Simulation summary

gaseous GeCl3(OtBu) (name: (tert-butoxy)trichlorogermane) was studied in G0W0@ωB97X-D3(BJ)//ωB97X-D3(BJ), where its BE of occupied level 13 (levels counted from the highest, degeneracies grouped) equals 14.7 eV, its BE of occupied level 14 (levels counted from the highest, degeneracies grouped) equals 14.8 eV, its BE of occupied level 15 (levels counted from the highest, degeneracies grouped) equals 15.9 eV, its BE of occupied level 16 (levels counted from the highest, degeneracies grouped) equals 16.4 eV, its BE of occupied level 17 (levels counted from the highest, degeneracies grouped) equals 17.7 eV and its BE of occupied level 18 (levels counted from the highest, degeneracies grouped) equals 19.6 eV. Within G0W0@ωB97X-D3(BJ)//ωB97X-D3(BJ), gaseous Mo(C2Me2)(CO)4 (name: (2-butyne)tetracarbonylmolybdenum) (remark: not checked against measurements) is found to have a BE of occupied level 13 (levels counted from the highest, degeneracies grouped) of 15.8 eV, a BE of occupied level 14 (levels counted from the highest, degeneracies grouped) of 16.2 eV, a BE of occupied level 15 (levels counted from the highest, degeneracies grouped) of 16.6 eV, a BE of occupied level 16 (levels counted from the highest, degeneracies grouped) of 18.3 eV, a BE of occupied level 17 (levels counted from the highest, degeneracies grouped) of 18.8 eV and a BE of occupied level 18 (levels counted from the highest, degeneracies grouped) of 19.0 eV. gaseous TaCl4(hfac) (name: tetrachloro(hexafluoroacetylacetonato)tantalum) was studied in G0W0@ωB97X-D3(BJ)//ωB97X-D3(BJ) (remark: not checked against measurements), where its BE of occupied level 13 (levels counted from the highest, degeneracies grouped) equals 14.5 eV, its BE of occupied level 14 (levels counted from the highest, degeneracies grouped) equals 15.6 eV, its BE of occupied level 15 (levels counted from the highest, degeneracies grouped) equals 16.1 eV, its BE of occupied level 16 (levels counted from the highest, degeneracies grouped) equals 16.5 eV, its BE of occupied level 17 (levels counted from the highest, degeneracies grouped) equals 16.6 eV and its BE of occupied level 18 (levels counted from the highest, degeneracies grouped) equals 17.1 eV. gaseous PtO3 (name: platinum trioxide) was studied in G0W0@ωB97X-D3(BJ)//ωB97X-D3(BJ) (remark: not checked against measurements), where its BE of occupied level 13 (levels counted from the highest, degeneracies grouped) equals 18.0 eV, its BE of occupied level 14 (levels counted from the highest, degeneracies grouped) equals 29.7 eV, its BE of occupied level 15 (levels counted from the highest, degeneracies grouped) equals 30.8 eV and its BE of occupied level 16 (levels counted from the highest, degeneracies grouped) equals 31.5 eV. Within G0W0@ωB97X-D3(BJ)//ωB97X-D3(BJ), gaseous OsI (name: osmium monoiodide) (remark: not checked against measurements) is found to have a BE of occupied level 13 (levels counted from the highest, degeneracies grouped) of 20.7 eV.